DFT results

Compound; Case; Functional; Remark; Result
SiO2 on Si0.75Ge0.25(110) strained to Si; Si dangling bond (backed by three Si, a centre of the Pb family) near the interface, 0.9 Å into the Si0.75Ge0.25 from interface 1, total charge 0, reaction: Si-H + HF → Si-F + H2; r2SCAN+rVV10; "one path at one site in one model; not checked against measurements"; "ETS − EIS 1.63 eV; reverse activation energy 2.15 eV; energy difference between final and initial states, E_f − Ei -0.52 eV"
non-defect Zn-O bond near the interface of a-In3GaZn2O8 covered by a-Al2O3; 0.6 Å into the amorphous In3GaZn2O8 from interface 2, total charge 0, reaction: Zn-O + H2 → Zn-H + H-O; DFT-r2SCAN; "one path at one site in one model; may include a change elsewhere in the stack; the top is that of the reactants' approach, before the bond breaks; the reactants have a lower arrangement; not checked against measurements"; ETS − EIS 0.14 eV
C dangling bond back-bonded to three Si atoms near the Al2O3/4H-SiC(0001) interface; 0.9 Å into the 4H-SiC from interface 2, the C face, (000-1), of 4H-SiC against Al2O3, total charge 0, reaction: C-H + H′2 → C-H′ + HH′; r2SCAN+rVV10; "one path at one site in one model; the same calculation in HSE06 missed its lab check"; "ETS − EIS 1.48 eV; reverse activation energy 1.48 eV; energy difference between final and initial states, E_f − Ei -0.01 eV"
a Si dangling bond (backed by two Si and one O) near the interface of HfSiO4 on Si(001); 0.7 Å into the Si from interface 1, the upper (001) face of Si against HfSiO4, total charge 0, reaction: Si-H → H in one of that atom's back bonds; DFT-HSE06; "one path at one site in one model; this method missed its lab check"; ETS − EIS 2.04 eV
threefold-coordinated Ge atom with one dangling bond and three Ge neighbours, near the interface between HfO2 and Ge(001); 0.7 Å into the Ge from interface 2, the lower (001) face of Ge against HfO2, total charge 0, reaction: Ge-H + HF → Ge-F + H2; HISS; "one path at one site in one model; an end point may not be fully relaxed; more than one step, with one saddle converged; the path dips below its start; HSE06 and r2SCAN have different tops; not checked against measurements"; ETS − EIS 1.10 eV
As_2O≡Ga• near Al2O3 on cation-terminated In0.5Ga0.5As(001); 0.5 Å into the In0.5Ga0.5As from interface 1, the upper cation-terminated (001) face of In0.5Ga0.5As against Al2O3, total charge 0, reaction: Ga-H → H in one of that atom's back bonds; DFT-HSE06; "one path at one site in one model; the bonds that change differ from those named; not checked against measurements"; "ETS − EIS 1.40 eV; reverse activation energy 0.10 eV; energy difference between final and initial states, E_f − Ei 1.30 eV"
oxygen vacancy (V_O) close to the interface between amorphous Al2O3 and amorphous SiO2; 5.2 Å into the amorphous Al2O3 from interface 1, total charge 0, reaction: among the atoms of the O vacancy + H2, a step that breaks Al-O, Al-H, Al-H, Al-O, Al-H and Al-O and forms Al-O, Al-O, Al-O and Al-H; r2SCAN+rVV10; "one path at one site in one model; a more direct path may be much lower; more than one step, with one saddle converged; not checked against measurements"; ETS − EIS 0.97 eV
Si dangling bond back-bonded to three C atoms near the SiO2/4H-SiC(11-20) interface; 0.8 Å into the 4H-SiC from interface 1, total charge 0, reaction: Si-H + H2O → Si-OH + H2; RPBE; "one path at one site in one model; more than one step, with one saddle converged; the reactants have a lower arrangement; not checked against measurements"; ETS − EIS 1.49 eV
oxygen vacancy near the interface of germanium (001) with SiO2; 0.5 Å into the amorphous SiO2 from interface 1, total charge 0, reaction: Si-Ge + H2 → Si-H + H-Ge; DFT-HSE06; "one path at one site in one model; an end point may not be fully relaxed; may include a change elsewhere in the stack; more than one step, with one saddle converged; the path dips below its start; the reactants have a lower arrangement; not checked against measurements"; ETS − EIS 1.00 eV
regular Al-O bond near the interface of Al2O3-covered Ge(001); 0.9 Å into the amorphous Al2O3 from interface 1, the upper (001) face of Ge against Al2O3, total charge 0, reaction: Al-O + H2O → Al-OH + H-O; DFT-r2SCAN; "one path at one site in one model; an end point may not be fully relaxed; more than one step, with one saddle converged; the path dips below its start; not checked against measurements"; ETS − EIS 0.54 eV
near-interface Si-O bond (regular, non-defective) in the SiO2/Si0.5Ge0.5(001) stack, Si0.5Ge0.5 strained to Si; 0.8 Å into the amorphous SiO2 from interface 1, total charge 0, reaction: Si-O + HF → Si-F + H-O; RPBE; "one path at one site in one model; an end point may not be fully relaxed; not checked against measurements"; "ETS − EIS 1.63 eV; reverse activation energy 0.32 eV; energy difference between final and initial states, E_f − Ei 1.31 eV"
V_O near the a-SiO2/a-InGaZnO4 interface, model 2; 0.5 Å into the amorphous InGaZnO4 from interface 2, total charge 0, reaction: the O vacancy + H2 → 2 H on its cations; DFT-r2SCAN; "one path at one site in one model; not checked against measurements"; "ETS − EIS 1.16 eV; reverse activation energy 2.16 eV; energy difference between final and initial states, E_f − Ei -1.00 eV"